Calculated properties

[an estimate of Ce³⁺'s light (r2SCAN+U ΔSCF and a learned potential's force constants)] Ca3O7Si2 (No. 14): estimated Ce³⁺ Stokes shift = 0.51 eV, est. emission FWHM per band (Ce³⁺ doublet, 300 K) = 298 meV
[r2SCAN] potassium palladium germanide (KPd5Ge3) (No. 63): bulk modulus K = 96 GPa
[r2SCAN] LiSr3CdAsS3 (R3m), (11-20) surface: surface formation energy = 0.8 J m⁻²
[G0W0@r2SCAN (with r2SCAN's spin-orbit coupling added)] Ba3AgCdS3F3 (Pmm2): minimum vertical band gap from one-shot GW with spin-orbit coupling = 2.92 eV, computed minimum direct gap minus fundamental gap from G0W0 with spin-orbit coupling = 0.00 eV